Simulation summary

According to r²SCAN, Ir$_2$ZnZr (Cmcm) has a volume of 16 Å³ per atom.
According to B3LYP, Ca27SiC26Se9 (P3m1) has a computed band gap of 2.3 eV.
At the the study of a defect (r²SCAN+rVV10, against HSE06's band edges) level, a S vacancy defect (Vac$_{\mathrm{S}}$) in Ba$_2$F$_2$Hg$_2$LiRbS$_2$Se$_2$ (C2/m) shows a defect's formation energy in mid-gap, under the growth that favours it of 1.20 eV.
At the r²SCAN level, Na$_6$O$_8$V (P2$_1$/m) shows a mean surface energy of the equilibrium shape of 0.37 J/m², a share of the equilibrium shape on its main form of face of 29 %, a flatness of the equilibrium shape of 1.21, an elongation of the equilibrium shape of 1.12, a sphericity of the equilibrium shape of 0.88 and a formation energy of a 5 nm particle of -1.652 eV per atom.